detailed balance with unit sticking on rev-vdW-DF2 run on AlH2(Me-amd) adsorbed on Al-terminated θ-CuAl2(001), Me-amd: N,N'-dimethylacetamidinate (remark: this method missed its lab check on binding energies) finished: log10 of the rate constant for desorption in s⁻¹ at 200 °C = -1.7, log10 of the rate constant for desorption in s⁻¹ at 300 °C = 2.3